- Al2ZnB6 in P6/mmm, P6/mmm order with 42% unlike pairs: DFT (LDA) (remark: doubtful: it includes the strain energy of another functional's geometry) energy relative to the P6/mmm ordering with 50% unlike pairs -1.689 meV per atom